DFT results

Substitutional As on the N site (As_N) in AgNCO (P2₁/m, #11) (1 in every 8 substituted) was studied in r2SCAN (remark: doubtful: it includes the strain energy of another functional's geometry), where its substitution energy E_sub equals 1.3 eV.
Substitutional Bi on the Te site (Bi_Te) in Pb₂SnSe₂Te (P3̄m1, #164) (1 in every 4 substituted) was studied in PET-OMAD-S (machine-learned potential), where its substitution energy E_sub equals 1.2 eV.
Within r2SCAN, substitutional Br on the Se site (Br_Se) in Cd₄SSeTe₂ (Amm2, #38) (1 in every 4 substituted) is found to have a substitution energy E_sub of 0.6 eV.
Within PBEsol, substitutional Cl on the O site (Cl_O) (4-fold site) in post-perovskite CaIrO₃ (1 in every 18 substituted) is found to have a substitution energy E_sub of 2.8 eV.
Substitutional Pb on the In site (Pb_In) (site 1 of 2) in Ca-In compound Ca₂In₃ (Fdd2, #43) (1 in every 18 substituted) was studied in r²SCAN+SOC (remark: doubtful: it includes the strain energy of another functional's geometry), where its substitution energy E_sub equals 0.0 eV.
Al substituting for Zn (5-fold site) in CaPdZn2Ge (C2) (1 in 10) was studied in SevenNet-l3i5 (machine-learned potential), where its substitution energy E_sub equals -0.4 eV.
Within r2SCAN, substitutional Ba on the Rb site (Ba_Rb) (7-fold site) in Rb₂LiAsO₄ (P2₁, #4) (1 in every 8 substituted) is found to have a substitution energy E_sub of -0.3 eV.
Within MACE-MPA-0 (machine-learned potential), Pt substituting for Ni in Ni3Ga7 (Im-3m) (1 in 12) is found to have a substitution energy E_sub of -0.6 eV.
Substitutional Te on the As site (Te_As) (site 1 of 2) in Ga₅As₃Se₃ (Pmm2, #25) (1 in every 12 substituted) was studied in MACE-MPA-0 (machine-learned potential), where its substitution energy E_sub equals 0.2 eV.
Hf substituting for V (8-fold site) in V3Ru5 (Pbam) (1 in 12) was studied in MS-B86bl (remark: doubtful: it includes the strain energy of another functional's geometry), where its substitution energy E_sub equals 0.4 eV.
Substitutional Li on the Cd site (Li_Cd) in CdHg₂STe₂ (Cm, #8) (1 in every 6 substituted) was studied in r2SCAN, where its substitution energy E_sub equals -0.3 eV.
Substitutional Ge on the N site (Ge_N) in Zr₂N₂Se (P6₃/mmc, #194) (1 in every 16 substituted) was studied in LDA (remark: doubtful: it includes the strain energy of another functional's geometry), where its substitution energy E_sub equals 6.7 eV.
Substitutional Mg on the In site (Mg_In) (next to 4 P) in In₅Ga₃P₆Sb₂ (Fmm2, #42) (1 in every 10 substituted) was studied in HSE06 (remark: doubtful: it includes the strain energy of another functional's geometry), where its substitution energy E_sub equals 0.2 eV.
B substituting for Te (3-fold site) in In3Te4 (R-3m) (1 in 16) was studied in r²SCAN+D3(BJ), where its substitution energy E_sub equals 3.6 eV.
Substitutional Nb on the Ti site (Nb_Ti) in TiMo₃Si₂C₆ (P3m1, #156) (1 in every 4 substituted) was studied in r²SCAN+SOC, where its substitution energy E_sub equals 0.9 eV.
Substitutional Cd on the B site (Cd_B) in CsBC₄N₄ (C2/c, #15) (1 in every 4 substituted) was studied in BEEF-vdW, where its substitution energy E_sub equals 5.0 eV.
Within HSE06, substitutional W on the Mo site (W_Mo) (site 1 of 3) in titanium molybdenum nitride Ti₅Mo₃N₄ (Pmm2, #25) (1 in every 6 substituted) is found to have a substitution energy E_sub of 0.2 eV.
Substitutional Sc on the Sr site (Sc_Sr) in layered perovskite Sr₂RuO₄ (1 in every 10 substituted) was studied in vdW-DF2 (remark: doubtful: it includes the strain energy of another functional's geometry), where its substitution energy E_sub equals -0.4 eV.
Substitutional Sn on the Ga site (Sn_Ga) (site 1 of 2) in barium gallium oxide BaGa₂O₄ (Cc, #9) (1 in every 8 substituted) was studied in PBEsol, where its substitution energy E_sub equals 1.9 eV.
Within BEEF-vdW, Ba substituting for Ca in SrCaPd4Sn2 (P-6m2) (1 in 4) (remark: doubtful: it includes the strain energy of another functional's geometry) is found to have a substitution energy E_sub of 0.5 eV.
Substitutional Na on the Sn site (Na_Sn) in pyrite-type SnO₂ (Pa3̄, #205) (1 in every 8 substituted) was studied in AM05, where its substitution energy E_sub equals 5.8 eV.
Sn substituting for As in SrRh2As2 (I4/mmm) (1 in 10) was studied in r²SCAN+rVV10, where its substitution energy E_sub equals 0.6 eV.
Substitutional Sc on the Zr site (Sc_Zr) in Zr₂SbP (P6₃/mmc, #194) (1 in every 16 substituted) was studied in HSE06 (remark: doubtful: it includes the strain energy of another functional's geometry), where its substitution energy E_sub equals 0.0 eV.
Within PET-OMAD-S (machine-learned potential), Si substituting for C (site 2 of 2) in Hf5C3Sn2 (C2/m) (1 in 9) is found to have a substitution energy E_sub of 2.5 eV.
I substituting for Te (site 3 of 3) in Au2GaTe3 (Cc) (1 in 18) was studied in HSE06 (remark: doubtful: it includes the strain energy of another functional's geometry), where its substitution energy E_sub equals -0.3 eV.
Substitutional Mo on the Ga site (Mo_Ga) in chalcopyrite AgGaSe₂ (1 in every 10 substituted) was studied in r²SCAN+D3(BJ)-ATM, where its substitution energy E_sub equals 2.3 eV.
Rh substituting for Ge in rutile GeO2 (P42/mnm) (1 in 8) was studied in HSE06 (remark: doubtful: it includes the strain energy of another functional's geometry), where its substitution energy E_sub equals 3.0 eV.
Within r²SCAN+rVV10, substitutional Al on the Pt site (Al_Pt) in rhodium platinum silicide RhPtSi (F4̄3m, #216) (1 in every 8 substituted) is found to have a substitution energy E_sub of 0.7 eV.
Within MS2, Hg substituting for Al (site 1 of 3) in WAl5 (P6322) (1 in 30) (remark: doubtful: it includes the strain energy of another functional's geometry) is found to have a substitution energy E_sub of 1.6 eV.
Within optB88-vdW, substitutional Bi on the Sb site (Bi_Sb) in In₃Ga₃As₅Sb (Pmm2, #25) (1 in every 4 substituted) (remark: doubtful: it includes the strain energy of another functional's geometry) is found to have a substitution energy E_sub of 0.4 eV.
Au substituting for Cd in CdAs2 (I4122) (1 in 8) was studied in LDA (remark: doubtful: it includes the strain energy of another functional's geometry), where its substitution energy E_sub equals 0.9 eV.
Substitutional Te on the O site (Te_O) in wurtzite ZnO (1 in every 24 substituted) was studied in LDA (remark: doubtful: it includes the strain energy of another functional's geometry), where its substitution energy E_sub equals 4.9 eV.